interstitial Mn in amorphous HfSiO₄, charge state q = +2, lowest-energy site per supercell, averaged over supercells by r²SCAN (remark: a learned potential made the glass) → net Bader charge of Mn 1.55 e, total magnetic moment 5 μ_B
copper dialuminide (space group #140), pair of substitutional manganese (replacing copper) and interstitial fluorine atoms, θ-phase, 96 lattice sites per supercell, pair distance 3.31 Å, sharing 1 host neighbour, F sitting next to 2 Al atoms by r²SCAN (remark: leaves out electrons at density maxima between the atoms) → Mn Bader charge -1.83 e, F Bader charge -1.02 e
aluminum nitride (space group #186), decohesion at a (10-10) layer of manganese atoms substituting for aluminum, wurtzite (B4), planar density of Mn: 1.62 at./nm² (1 per 4 planar primitive cells), electrically neutral cell, cut through the 1.79 Å interlayer gap, termination: Al and N on both sides, Mn on the relaxed post-cleavage surface by r²SCAN → Mn Bader charge 1.40 e, shortest Mn-N interatomic distance 1.806 Å, height of manganese relative to the outermost substrate atom 0.03 Å, Mn magnetic moment 3.52 μ_B
molybdenum monocarbide (space group #187), vacancy-mediated manganese diffusion, occupying the C lattice site, associated with a missing C atom by r²SCAN → Bader atomic charge of manganese in the transition-state configuration -0.23 e, transition-state manganese magnetic moment 0 μ_B, relaxation volume at the saddle point 9.7 Å³, d_min(Mn-C) at the TS 2.10 Å, d_min(Mn-Mo) at the TS 2.21 Å